Relaxed structures from a DFT study of interstitial H in amorphous In-Sn-Zn oxide (In:Sn:Zn = 4:1:1)

They can include metastable forms and reference structures, such as a clean host or a free molecule. Learned potentials proposed many of the starting structures, and made any amorphous part.

A periodic cell (In40O90Sn10Zn10), relaxed in r2SCAN:
150
Lattice="12.4698 0 0 0 12.4698 0 0 0 12.4698" pbc="T T T"
In 8.694 2.215 0.049
O 3.463 0.832 0.191
O 1.603 7.155 0.233
O 12.057 9.359 0.16
In 5.634 1.18 0.424
O 7.492 6.69 0.354
In 3.678 6.128 0.572
In 10.221 5.578 0.705
O 5.207 4.61 0.889
O 9.476 11.204 0.911
O 12.257 4.848 0.992
Zn 1.793 0.007 1.097
O 7.586 0.672 1.331
In 10.356 9.215 1.33
Sn 7.356 11.124 1.289
O 10.36 2.22 1.415
In 0.01 2.768 1.402
O 6.523 9.26 1.375
O 5.283 11.574 1.371
Sn 4.5 9.581 1.547
O 2.264 2.917 1.618
O 7.734 3.498 1.573
O 2.496 9.446 1.799
O 11.13 7.275 1.877
O 0.075 0.623 2.019
O 4.755 7.472 1.985
In 10.524 0.062 2.197
In 0.678 6.912 2.17
Sn 6.957 7.468 2.214
O 5.404 1.845 2.453
O 2.465 5.802 2.473
O 8.852 8.102 2.542
O 9.64 5.185 2.638
Sn 6.056 3.849 2.654
Zn 4.332 0.133 2.906
O 2.493 12.178 2.886
In 9.236 3.188 3.129
O 10.668 10.508 3.09
O 6.68 5.769 3.302
Sn 2.499 3.776 3.38
O 7.459 11.155 3.372
O 0.529 3.05 3.503
O 4.387 10.073 3.534
In 7.154 0.899 3.71
O 9.411 0.963 3.691
O 4.399 4.359 3.655
Sn 10.115 6.821 3.685
O 0.669 8.487 3.668
In 4.069 6.518 3.818
In 2.311 10.001 3.834
In 1.02 0.853 3.958
O 7.285 3.079 4.196
O 11.977 6.045 4.245
O 6.678 8.255 4.222
In 8.978 10.277 4.516
O 5.326 0.029 4.631
O 2.745 2.062 4.707
Zn 12.094 4.132 4.825
In 11.824 9.819 4.807
O 0.904 11.193 4.843
O 10.364 3.261 4.886
O 2.975 8.008 4.947
O 10.026 8.476 4.929
In 5.896 10.152 4.895
O 2.116 4.967 5.016
In 1.088 7.025 5.296
O 9.178 6.055 5.376
In 7.056 6.455 5.371
O 7.832 0.959 5.748
O 12.293 1.127 5.715
O 4.944 6.281 5.7
In 10.114 1.219 5.8
O 10.437 11.198 5.772
Sn 4.147 0.996 6.007
O 7.593 10.485 6.174
O 5.122 2.713 6.288
O 3.063 11.691 6.271
Zn 9.893 4.451 6.413
O 12.166 8.372 6.379
In 7.199 2.883 6.5
In 2.057 3.511 6.577
O 0.092 4.099 6.785
Zn 4.793 4.615 6.756
In 3.849 7.668 6.931
In 1.09 12.392 6.852
In 10.137 7.56 6.951
O 5.346 9.466 6.959
O 6.802 4.906 7.099
O 9.178 2.886 7.202
O 7.554 7.416 7.223
O 2.536 1.593 7.26
O 1.714 6.845 7.348
In 7.33 12.39 7.417
O 5.213 12.446 7.532
O 9.648 0.323 7.8
O 10.44 5.662 7.846
O 2.827 9.264 7.801
Sn 7.329 9.277 7.931
O 0.184 10.869 7.927
Sn 4.001 10.852 7.935
In 10.499 10.922 7.9
O 3.298 4.439 7.956
O 9.411 9.155 8.025
In 0.121 5.708 8.12
In 0.877 8.78 8.157
O 4.791 6.703 8.52
O 7.074 1.797 8.582
Sn 6.744 6.22 8.761
O 7.689 11.009 8.934
O 11.803 7.585 8.962
O 0.651 0.952 9.147
In 9.105 1.854 9.117
Zn 2.782 1.418 9.159
O 2.776 11.912 9.293
O 10.504 3.214 9.728
O 6.744 8.278 9.687
O 4.827 10.265 9.685
O 0.503 4.63 9.827
In 3.924 5.101 9.857
O 8.354 6.306 9.941
Zn 5.765 2.154 9.976
In 12.398 2.619 10.026
O 6.044 4.758 10.044
In 10.03 5.194 9.989
O 10.992 10.811 10.043
In 0.627 11.459 10.029
O 3.812 2.663 10.18
O 1.009 9.329 10.258
Zn 6.375 11.297 10.292
Zn 4.821 8.463 10.446
In 11.387 8.574 10.77
O 5.412 0.343 10.908
O 9.267 0.856 10.994
O 4.303 6.816 11.187
Zn 7.984 7.846 11.239
In 9.334 11.197 11.209
In 3.695 11.616 11.234
O 11.143 6.376 11.382
O 2.683 4.768 11.646
O 6.712 2.597 11.69
In 0.688 5.537 11.691
O 9.507 8.937 11.697
O 7.396 10.798 11.79
O 0.713 2.364 11.895
O 9.102 4.335 11.858
O 1.621 11.46 11.924
In 6.915 4.753 12.046
In 2.815 2.729 12.09
O 3.921 9.625 12.057
In 1.662 9.291 12.328

A periodic cell (In40O90Sn10Zn10), relaxed in r2SCAN:
150
Lattice="12.4698 0 0 0 12.4698 0 0 0 12.4698" pbc="T T T"
In 8.706 2.222 0.051
O 1.713 7.175 0.06
O 3.498 0.829 0.212
O 7.459 6.702 0.338
O 12.19 9.148 0.309
In 5.667 1.176 0.431
In 3.706 6.104 0.569
In 10.294 5.545 0.739
O 12.195 4.643 0.783
O 5.223 4.589 0.878
O 9.492 11.156 0.929
Zn 1.784 0.032 1.082
O 7.595 0.643 1.32
Sn 7.356 11.099 1.301
O 10.345 2.15 1.423
In 12.466 2.682 1.353
O 6.531 9.241 1.408
In 10.382 9.15 1.372
O 5.282 11.543 1.389
O 2.238 2.913 1.601
O 7.736 3.479 1.595
Sn 4.499 9.537 1.577
O 2.436 9.252 1.838
O 0.07 0.585 2.036
O 11.285 7.202 1.999
In 0.896 7.486 1.99
O 4.771 7.454 1.999
In 10.501 0.032 2.22
Sn 6.983 7.445 2.213
O 2.391 5.915 2.433
O 5.415 1.831 2.46
O 8.915 7.99 2.504
Sn 6.048 3.847 2.661
O 9.712 5.136 2.662
Zn 4.322 0.152 2.877
O 2.494 12.135 2.866
In 9.232 3.16 3.143
O 10.651 10.481 3.114
Sn 2.421 3.837 3.334
O 6.68 5.761 3.305
O 7.455 11.147 3.384
O 0.486 3.068 3.488
O 4.365 10.03 3.541
O 4.343 4.381 3.584
In 7.148 0.888 3.726
O 9.387 0.946 3.705
Sn 10.172 6.763 3.736
In 4.004 6.52 3.817
O 0.637 8.569 3.768
In 2.308 10.051 3.886
In 1.019 0.869 3.959
O 7.263 3.072 4.209
O 6.757 8.295 4.216
In 8.944 10.224 4.531
O 5.307 0.001 4.618
O 2.731 2.071 4.685
O 11.812 6.004 4.69
O 10.324 3.223 4.923
Zn 12.079 4.046 4.924
O 10.022 8.457 4.94
In 11.794 9.88 4.869
In 5.885 10.158 4.902
O 0.884 11.251 4.851
O 2.114 4.996 4.996
O 2.947 8.021 4.961
In 1.05 7.035 5.293
O 9.11 6.04 5.38
In 7.038 6.476 5.363
O 12.271 1.142 5.707
O 4.93 6.291 5.685
O 7.815 0.956 5.769
In 10.095 1.199 5.817
O 10.382 11.215 5.791
Sn 4.142 0.98 5.994
O 7.579 10.488 6.192
O 5.11 2.708 6.265
O 3.044 11.675 6.277
Zn 9.833 4.469 6.405
O 12.154 8.443 6.42
In 7.189 2.88 6.513
In 2.125 3.517 6.55
Zn 4.814 4.617 6.742
O 0.156 3.99 6.859
In 10.171 7.541 6.937
In 3.825 7.656 6.938
In 1.07 12.439 6.872
O 5.331 9.464 6.954
O 6.784 4.908 7.106
O 2.565 1.594 7.249
O 9.155 2.908 7.243
O 7.538 7.415 7.224
O 1.703 6.845 7.333
In 7.325 12.39 7.444
O 5.205 12.437 7.527
O 9.649 0.326 7.827
O 10.459 5.648 7.846
O 2.827 9.248 7.851
Sn 7.348 9.273 7.927
Sn 3.996 10.842 7.941
O 0.173 10.89 7.93
In 10.49 10.918 7.928
O 3.333 4.469 7.95
O 9.428 9.136 8.021
In 0.138 5.667 8.103
In 0.866 8.782 8.162
O 7.07 1.789 8.59
O 4.806 6.768 8.559
Sn 6.764 6.221 8.763
O 7.697 10.998 8.944
O 11.855 7.541 9.005
O 0.652 0.962 9.083
Zn 2.8 1.423 9.143
In 9.105 1.865 9.134
O 2.79 11.921 9.309
O 6.791 8.288 9.693
O 4.813 10.239 9.701
O 10.514 3.202 9.784
O 0.516 4.615 9.834
In 3.949 5.098 9.863
O 8.375 6.302 9.943
Zn 5.779 2.139 9.986
In 12.42 2.611 10.033
O 6.062 4.755 10.034
In 10.058 5.195 10.011
In 0.626 11.505 10.013
O 11.008 10.805 10.086
O 3.834 2.645 10.175
O 0.979 9.373 10.248
Zn 4.847 8.394 10.34
Zn 6.383 11.231 10.317
In 11.434 8.544 10.813
O 5.46 0.318 10.921
O 9.254 0.845 11.001
O 4.356 6.803 11.2
In 9.343 11.196 11.236
In 3.722 11.645 11.241
Zn 8.024 7.846 11.252
O 11.151 6.395 11.411
O 2.707 4.743 11.638
O 6.725 2.599 11.692
In 0.709 5.54 11.681
O 9.572 8.917 11.743
O 7.416 10.731 11.803
O 0.768 2.16 11.862
O 9.104 4.346 11.883
O 1.627 11.473 11.916
In 6.933 4.76 12.041
In 2.824 2.71 12.08
O 3.921 9.665 12.105
In 1.762 9.328 12.215

A periodic cell (HIn40O90Sn10Zn10, charge +1), relaxed in r2SCAN:
151
Lattice="12.4698 0 0 0 12.4698 0 0 0 12.4698" pbc="T T T"
In 8.719 2.242 0.046
O 1.728 7.197 0.054
O 3.508 0.837 0.201
O 7.425 6.702 0.306
In 5.68 1.188 0.426
In 3.713 6.11 0.544
O 12.256 9.21 0.466
In 10.314 5.551 0.726
O 12.202 4.636 0.759
O 5.201 4.574 0.857
O 9.494 11.174 0.956
Zn 1.803 0.031 1.078
O 7.595 0.652 1.336
In 0.003 2.681 1.329
Sn 7.357 11.108 1.305
O 10.348 2.153 1.423
O 6.545 9.245 1.411
In 10.366 9.173 1.448
O 5.284 11.546 1.401
O 2.243 2.939 1.572
O 7.727 3.492 1.581
Sn 4.521 9.545 1.595
O 2.465 9.27 1.848
O 0.087 0.593 2.016
O 11.302 7.201 2.001
In 0.903 7.546 1.981
O 4.77 7.451 1.989
In 10.517 0.058 2.219
Sn 6.969 7.43 2.195
O 5.405 1.84 2.449
O 2.382 5.938 2.416
O 8.91 7.925 2.461
Sn 6.028 3.845 2.65
O 9.756 5.098 2.645
Zn 4.321 0.179 2.872
O 2.5 12.14 2.871
In 9.219 3.149 3.138
O 10.665 10.52 3.14
Sn 2.404 3.886 3.292
O 6.694 5.738 3.281
O 7.451 11.141 3.393
O 0.493 3.074 3.459
O 4.327 4.398 3.573
O 4.375 10.005 3.563
In 7.147 0.886 3.72
O 9.391 0.938 3.714
Sn 10.17 6.739 3.69
In 3.983 6.54 3.814
O 0.649 8.584 3.784
In 1.023 0.881 3.946
In 2.327 10.072 3.908
O 7.249 3.063 4.199
O 6.725 8.257 4.198
In 8.973 10.311 4.55
O 5.316 12.467 4.607
O 2.736 2.078 4.681
O 11.772 6.01 4.754
O 10.011 8.477 4.845
O 10.319 3.226 4.916
Zn 12.078 4.035 4.886
In 11.804 9.884 4.885
In 5.908 10.13 4.9
O 0.891 11.253 4.861
O 2.077 5.018 4.985
O 2.929 8.017 5.008
O 9.088 6.023 5.341
In 7.001 6.446 5.339
In 1.028 7.056 5.304
O 12.269 1.116 5.685
O 4.907 6.279 5.674
O 7.817 0.948 5.767
In 10.103 1.218 5.824
O 10.405 11.214 5.831
Sn 4.168 0.938 6.004
O 7.593 10.465 6.202
O 5.079 2.705 6.296
O 3.069 11.617 6.267
In 2.192 3.427 6.449
Zn 9.844 4.464 6.401
O 12.106 8.436 6.443
In 7.169 2.873 6.497
In 10.057 7.487 6.734
O 0.194 3.796 6.796
Zn 4.796 4.638 6.794
In 1.079 12.415 6.847
In 3.856 7.67 6.948
O 5.344 9.431 6.963
O 6.784 4.904 7.087
O 2.585 1.526 7.242
O 9.136 2.928 7.235
O 7.585 7.405 7.19
O 1.597 6.875 7.418
In 7.344 12.377 7.445
O 5.227 12.396 7.525
O 9.652 0.341 7.834
O 10.58 5.701 7.789
O 3.241 4.476 7.931
O 2.823 9.214 7.9
Sn 7.36 9.249 7.93
Sn 4 10.816 7.949
In 0.209 5.47 7.952
O 9.481 9.085 7.99
O 0.176 10.892 7.953
In 10.486 10.932 7.962
In 0.828 8.797 8.175
O 4.843 6.678 8.495
O 7.06 1.775 8.577
Sn 6.813 6.204 8.757
H 10.7 8.277 8.785
O 7.751 10.969 8.938
O 0.676 0.972 9.095
Zn 2.789 1.419 9.143
In 9.081 1.886 9.131
O 11.539 7.851 9.094
O 2.801 11.902 9.315
O 6.804 8.253 9.682
O 4.858 10.244 9.7
O 10.496 3.211 9.751
O 0.322 4.681 9.838
In 3.977 5.095 9.832
O 8.474 6.334 9.872
Zn 5.784 2.138 9.978
In 12.389 2.603 10.035
O 6.102 4.762 10.034
In 10.162 5.228 10.006
In 0.651 11.511 10.02
O 11.022 10.828 10.131
O 3.846 2.652 10.152
O 0.978 9.327 10.278
Zn 6.422 11.259 10.296
Zn 4.885 8.431 10.414
O 5.482 0.326 10.917
O 9.266 0.87 11.002
In 11.481 8.636 11.037
O 4.354 6.807 11.168
Zn 8.07 7.821 11.247
In 3.754 11.652 11.238
In 9.352 11.236 11.27
O 11.201 6.464 11.439
O 2.696 4.753 11.582
O 6.742 2.6 11.679
In 0.729 5.554 11.687
O 0.78 2.172 11.839
O 9.567 8.939 11.829
O 7.424 10.758 11.805
O 9.133 4.374 11.867
O 1.657 11.463 11.911
In 2.839 2.72 12.06
In 6.943 4.748 12.05
O 3.97 9.664 12.105
In 1.827 9.338 12.224

A periodic cell (HIn40O90Sn10Zn10, charge +1), relaxed in HSE06:
151
Lattice="12.4698 0 0 0 12.4698 0 0 0 12.4698" pbc="T T T"
In 8.707 2.248 0.063
O 1.71 7.189 0.063
O 3.514 0.835 0.197
O 7.384 6.716 0.294
In 5.683 1.168 0.43
In 3.721 6.109 0.545
O 12.252 9.207 0.458
O 12.209 4.614 0.735
In 10.345 5.535 0.729
O 5.224 4.601 0.872
O 9.504 11.182 0.972
Zn 1.786 0.033 1.071
O 7.594 0.644 1.328
Sn 7.36 11.11 1.313
O 10.342 2.153 1.433
In 0.003 2.679 1.353
In 10.373 9.168 1.449
O 6.544 9.253 1.424
O 5.298 11.541 1.421
O 2.251 2.938 1.581
O 7.737 3.492 1.595
Sn 4.521 9.546 1.596
O 2.465 9.256 1.848
O 0.072 0.598 2.042
O 11.316 7.195 2.001
In 0.915 7.534 1.99
O 4.769 7.456 1.993
In 10.508 0.064 2.239
Sn 6.97 7.431 2.185
O 5.423 1.846 2.44
O 2.395 5.93 2.414
O 8.919 7.895 2.44
Sn 6.041 3.849 2.649
O 9.792 5.09 2.646
Zn 4.319 0.191 2.872
O 2.495 12.145 2.862
In 9.219 3.155 3.148
O 10.661 10.515 3.138
Sn 2.42 3.874 3.298
O 6.708 5.745 3.275
O 7.469 11.149 3.393
O 0.511 3.073 3.461
O 4.337 4.395 3.563
O 4.363 9.996 3.564
In 7.142 0.891 3.734
O 9.385 0.947 3.724
Sn 10.177 6.737 3.683
In 3.981 6.527 3.811
O 0.661 8.575 3.786
In 1.032 0.88 3.949
In 2.316 10.07 3.872
O 7.251 3.059 4.198
O 6.736 8.264 4.181
O 5.304 0.01 4.613
In 8.98 10.307 4.556
O 2.74 2.071 4.687
O 11.776 6.025 4.756
O 10.022 8.473 4.826
O 10.322 3.232 4.92
Zn 12.086 4.044 4.878
In 11.81 9.886 4.87
In 5.912 10.128 4.877
O 0.906 11.237 4.85
O 2.092 5 4.979
O 2.927 7.979 5.01
O 9.097 6.045 5.343
In 7.014 6.467 5.324
In 1.027 7.056 5.321
O 12.263 1.083 5.674
O 4.928 6.29 5.663
O 7.808 0.953 5.778
In 10.098 1.232 5.824
O 10.41 11.196 5.826
Sn 4.159 0.94 6.014
O 7.581 10.463 6.176
O 5.085 2.693 6.3
O 3.056 11.64 6.293
Zn 9.837 4.476 6.406
O 12.114 8.457 6.435
In 7.164 2.87 6.511
In 2.205 3.439 6.46
In 10.104 7.499 6.72
O 0.215 3.806 6.782
Zn 4.814 4.641 6.776
In 1.078 12.406 6.836
In 3.882 7.692 6.924
O 5.336 9.45 6.944
O 6.786 4.906 7.1
O 2.57 1.538 7.238
O 9.124 2.933 7.232
O 7.556 7.41 7.179
O 1.547 6.865 7.431
In 7.319 12.381 7.441
O 5.21 12.394 7.524
O 9.658 0.344 7.822
O 10.59 5.717 7.796
O 3.274 4.488 7.93
O 9.473 9.1 7.941
O 2.813 9.212 7.867
Sn 7.362 9.253 7.897
In 0.2 5.439 7.975
Sn 3.989 10.816 7.951
O 0.175 10.905 7.958
In 10.488 10.94 7.952
In 0.824 8.797 8.177
O 4.841 6.741 8.511
O 7.072 1.764 8.589
Sn 6.808 6.22 8.745
H 10.667 8.343 8.779
O 7.705 10.965 8.901
O 0.672 0.98 9.146
Zn 2.762 1.411 9.143
In 9.093 1.88 9.12
O 11.501 7.915 9.088
O 2.8 11.891 9.322
O 10.498 3.226 9.733
O 6.825 8.265 9.657
O 4.827 10.214 9.693
O 0.378 4.643 9.844
In 3.974 5.096 9.838
O 8.462 6.331 9.86
Zn 5.777 2.078 9.999
O 6.089 4.817 10.048
In 10.13 5.225 10.017
In 0.645 11.504 10.021
In 12.368 2.594 10.087
O 11.007 10.855 10.125
O 3.84 2.624 10.167
Zn 4.87 8.362 10.294
O 0.968 9.324 10.281
Zn 6.412 11.174 10.317
O 5.494 0.275 10.941
O 9.282 0.902 11.009
In 11.48 8.623 11.044
O 4.283 6.811 11.155
Zn 8.073 7.825 11.247
In 3.741 11.649 11.24
In 9.384 11.277 11.304
O 11.214 6.438 11.418
O 2.711 4.736 11.599
O 6.73 2.6 11.696
In 0.747 5.54 11.684
O 9.585 8.93 11.845
O 7.468 10.768 11.816
O 0.773 2.163 11.873
O 9.126 4.388 11.882
O 1.644 11.457 11.905
In 2.829 2.708 12.066
In 6.937 4.754 12.05
O 3.945 9.697 12.133
In 1.822 9.332 12.226

A periodic cell (In40O90Sn10Zn10), relaxed in HSE06:
150
Lattice="12.4698 0 0 0 12.4698 0 0 0 12.4698" pbc="T T T"
In 8.696 2.222 0.066
O 1.677 7.166 0.075
O 3.505 0.831 0.206
O 7.412 6.715 0.319
O 12.175 9.191 0.284
In 5.668 1.151 0.438
In 3.704 6.101 0.581
In 10.324 5.524 0.739
O 12.202 4.615 0.767
O 5.24 4.61 0.894
O 9.497 11.16 0.951
Zn 1.768 0.027 1.062
O 7.596 0.635 1.313
Sn 7.356 11.101 1.308
O 10.344 2.148 1.435
In 0.009 2.676 1.381
In 10.396 9.147 1.377
O 6.529 9.249 1.42
O 5.296 11.539 1.424
O 2.248 2.92 1.603
O 7.748 3.477 1.607
Sn 4.5 9.54 1.585
O 2.437 9.202 1.838
O 0.058 0.581 2.047
O 11.313 7.203 1.993
In 0.926 7.439 2.026
O 4.776 7.455 2
In 10.494 0.038 2.236
Sn 6.982 7.444 2.198
O 2.413 5.901 2.447
O 5.434 1.836 2.454
O 8.929 7.943 2.463
Sn 6.063 3.847 2.659
O 9.751 5.123 2.657
O 2.485 12.075 2.823
Zn 4.295 0.184 2.891
O 10.656 10.482 3.116
In 9.237 3.16 3.153
O 6.694 5.762 3.295
Sn 2.47 3.736 3.379
O 7.473 11.152 3.384
O 0.521 3.022 3.502
O 4.362 4.365 3.585
O 4.35 9.99 3.553
In 7.139 0.888 3.739
O 9.383 0.949 3.717
Sn 10.184 6.76 3.715
In 4.007 6.499 3.806
O 0.64 8.559 3.778
In 2.291 10.03 3.841
In 1.03 0.809 3.956
O 7.271 3.066 4.205
O 6.765 8.292 4.193
In 8.964 10.25 4.539
O 5.298 -0.001 4.623
O 2.8 1.939 4.572
O 11.831 6.008 4.657
O 0.902 11.221 4.842
O 10.338 3.232 4.925
Zn 12.109 4.044 4.904
O 10.026 8.461 4.902
In 11.801 9.874 4.87
In 5.894 10.152 4.875
O 2.118 4.901 5.014
O 2.932 7.957 4.96
In 7.045 6.489 5.341
In 1.033 7.034 5.314
O 9.12 6.058 5.366
O 12.264 1.109 5.691
O 4.944 6.295 5.674
O 7.809 0.963 5.777
In 10.091 1.22 5.82
O 10.396 11.197 5.796
Sn 4.124 0.998 5.981
O 7.57 10.488 6.164
O 5.121 2.704 6.263
O 3.007 11.739 6.328
Zn 9.858 4.479 6.418
O 12.134 8.438 6.434
In 7.191 2.883 6.521
In 2.089 3.624 6.683
Zn 4.837 4.614 6.726
In 1.054 -0.001 6.891
O 0.116 4.054 6.881
In 10.137 7.556 6.894
In 3.826 7.661 6.919
O 5.322 9.49 6.935
O 6.794 4.915 7.119
O 2.542 1.678 7.213
O 9.148 2.913 7.236
O 7.521 7.428 7.201
O 1.679 6.83 7.335
In 7.288 12.399 7.434
O 5.18 12.45 7.517
O 9.658 0.331 7.814
O 2.815 9.258 7.799
O 10.437 5.699 7.857
Sn 7.339 9.284 7.894
O 0.165 10.907 7.934
Sn 3.983 10.852 7.934
In 10.486 10.923 7.927
O 3.39 4.518 7.99
O 9.415 9.152 7.978
In 0.091 5.712 8.152
In 0.865 8.798 8.163
O 7.081 1.782 8.599
O 4.818 6.83 8.562
Sn 6.769 6.242 8.749
O 7.643 11.001 8.902
O 11.888 7.565 9.045
O 0.649 0.981 9.101
Zn 2.796 1.428 9.113
In 9.113 1.855 9.123
O 2.791 11.932 9.303
O 6.808 8.306 9.665
O 4.775 10.223 9.694
O 10.508 3.214 9.763
O 0.532 4.605 9.836
In 3.964 5.123 9.897
O 8.376 6.316 9.919
Zn 5.776 2.076 10.01
In 10.027 5.191 10.029
In 0.622 11.507 10.01
In 12.401 2.615 10.065
O 6.062 4.826 10.059
O 10.996 10.83 10.082
O 3.833 2.62 10.184
Zn 4.838 8.347 10.241
O 0.989 9.392 10.248
Zn 6.373 11.154 10.334
In 11.442 8.547 10.831
O 5.471 0.27 10.945
O 9.267 0.868 11.008
O 4.275 6.829 11.198
Zn 8.033 7.85 11.246
In 3.706 11.648 11.234
In 9.375 11.224 11.276
O 11.151 6.369 11.408
O 6.711 2.596 11.711
O 2.717 4.731 11.653
In 0.719 5.526 11.684
O 9.586 8.918 11.748
O 7.454 10.745 11.814
O 0.762 2.164 11.877
O 9.094 4.353 11.894
O 1.617 11.474 11.899
In 2.816 2.7 12.079
In 6.929 4.759 12.052
O 3.893 9.713 12.143
In 1.753 9.324 12.225

A periodic cell (HIn40O90Sn10Zn10, charge -1), relaxed in r2SCAN:
151
Lattice="12.4698 0 0 0 12.4698 0 0 0 12.4698" pbc="T T T"
O 1.74 7.243 0.096
O 3.501 0.891 0.217
O 7.361 6.781 0.287
O 12.162 9.202 0.315
In 5.677 1.271 0.414
O 12.255 4.683 0.574
In 3.686 6.141 0.551
In 10.37 5.576 0.671
O 5.231 4.659 0.881
O 9.443 11.162 0.919
Zn 1.729 0.131 1.005
O 7.573 0.691 1.312
In 12.431 2.756 1.328
Sn 7.311 11.16 1.286
O 10.331 2.184 1.378
In 10.352 9.169 1.379
O 5.251 11.594 1.389
O 6.513 9.297 1.452
O 2.213 2.941 1.558
O 7.733 3.445 1.641
Sn 4.484 9.597 1.58
O 2.433 9.303 1.832
O 0.017 0.603 2.016
O 11.248 7.195 1.951
In 0.852 7.499 1.951
O 4.76 7.499 2.011
In 10.46 0.051 2.166
Sn 6.956 7.48 2.18
O 5.394 1.883 2.449
O 2.355 5.931 2.399
O 8.901 7.963 2.489
Sn 6.048 3.896 2.649
O 9.808 5.073 2.631
Zn 4.28 0.23 2.835
O 2.461 12.168 2.813
O 10.589 10.484 3.118
In 9.211 3.172 3.191
Sn 2.397 3.893 3.255
O 6.726 5.812 3.301
O 0.448 3.092 3.449
O 7.442 11.209 3.379
O 4.329 4.417 3.534
O 4.358 10.082 3.538
In 7.131 0.947 3.714
O 9.375 0.982 3.661
Sn 10.144 6.715 3.708
O 0.55 8.575 3.727
In 3.936 6.542 3.782
In 1.005 0.874 3.889
In 2.292 10.053 3.867
O 7.215 3.128 4.241
O 6.881 8.4 4.25
In 8.846 10.085 4.468
O 5.313 0.058 4.59
O 2.728 2.067 4.619
O 11.797 5.959 4.608
O 2.897 8.095 4.85
O 0.847 11.215 4.808
Zn 12.013 4.007 4.904
O 2.114 4.997 4.932
O 10.054 8.42 4.903
In 11.743 9.865 4.897
In 5.855 10.229 4.899
O 10.237 3.171 5.082
In 0.973 7.055 5.215
O 9.125 6.023 5.423
In 7.012 6.49 5.363
O 12.281 1.082 5.636
O 4.881 6.354 5.616
In 10.128 1.043 5.719
O 7.848 1.086 5.789
O 10.298 11.194 5.771
Sn 4.148 0.96 5.998
O 7.552 10.529 6.184
O 3.081 11.6 6.193
O 4.996 2.754 6.34
In 2.143 3.356 6.346
O 12.124 8.433 6.524
In 7.135 2.977 6.562
Zn 9.983 4.502 6.569
O 0.198 3.876 6.774
Zn 4.636 4.736 6.843
In 3.794 7.76 6.825
In 1.072 12.299 6.764
In 10.16 7.514 6.896
O 5.305 9.478 6.933
O 6.611 4.969 7.062
O 1.751 6.876 7.095
O 2.497 1.469 7.184
O 7.513 7.422 7.212
In 7.313 12.406 7.386
O 5.2 12.4 7.48
O 8.925 3.361 7.629
O 9.664 0.42 7.782
O 3.009 4.476 7.934
O 10.843 5.787 7.896
O 2.774 9.261 7.864
Sn 7.33 9.28 7.915
Sn 3.966 10.837 7.941
O 0.134 10.871 7.912
In 10.464 10.94 7.933
O 9.405 9.138 7.963
In 0.723 5.34 8.151
In 0.917 8.501 8.319
O 4.752 6.731 8.383
O 6.946 1.757 8.557
Sn 6.708 6.213 8.75
O 7.725 11.023 8.912
O 0.586 0.969 9.138
Zn 2.602 1.437 9.106
In 8.954 1.871 9.149
H 11.552 8.072 9.065
O 2.756 11.905 9.274
O 1.606 6.585 9.655
O 6.77 8.263 9.669
O 4.871 10.339 9.686
In 3.654 5.552 9.796
O 8.404 6.222 9.842
Zn 5.655 2.243 9.95
O 0.014 4.403 9.887
In 10.172 5.123 9.911
O 5.86 4.852 10.017
In 0.622 11.481 9.957
O 3.712 2.546 10.127
O 10.953 10.865 10.088
O 10.253 3.035 10.195
In 12.176 2.412 10.252
O 0.932 9.383 10.263
Zn 6.426 11.406 10.269
Zn 4.928 8.602 10.54
In 11.376 8.646 10.827
O 5.457 0.406 10.928
O 9.041 0.789 11.006
Zn 8.061 7.78 11.181
In 9.261 11.185 11.231
In 3.716 11.742 11.22
O 11.136 6.516 11.294
O 4.402 6.965 11.255
In 0.745 5.715 11.422
O 6.708 2.698 11.64
O 2.707 4.783 11.614
O 9.51 8.947 11.754
O 7.322 10.726 11.795
O 9.031 4.495 11.939
In 6.855 4.854 11.95
O 1.634 11.489 11.88
O 0.764 1.986 11.955
In 2.783 2.748 12.012
O 3.937 9.747 12.095
In 1.764 9.361 12.21
In 8.716 2.346 12.451
